DFT results

compound & symmetry & theory & remark & ε$_s$ \\
\hline
Al$_2$CuSe$_3$Br & Cm & DFT-r2SCAN & - & 7.3 \\
Ga$_6$N$_5$As & P31m & DFT-PBEsol & doubtful & 13.0 \\